DFT results

With r2SCAN, we obtain for a neutral Ge-on-Al antisite (next to 1 Al and 2 Ge) in Sr3Al2SnGe (Imm2) (35-atom cell) a D(E) averaged from about 0.4 eV below to about 0.4 eV above E_F of 0.305 states/eV per atom. Calculations on tetragonal CaLa4Se5 (I4/m, No. 87) with r²SCAN+D3(BJ) yield a D(E) averaged from about 0.4 eV below to about 0.4 eV above E_F of 0.496 states/eV per atom. With r²SCAN+rVV10, we obtain for hexagonal Sc2RhGa3 (P6_3/mmc, No. 194) a D(E) averaged from about 0.4 eV below to about 0.4 eV above E_F of 0.535 states/eV per atom. Calculations on hafnium on the niobium site (HfNb) in tetragonal ordered Ta0.8Nb0.2W (P4/mmm, No. 123) (substitution level 1/4) with PBEsol yield a D(E) averaged from about 0.4 eV below to about 0.4 eV above E_F of 0.768 states/eV per atom.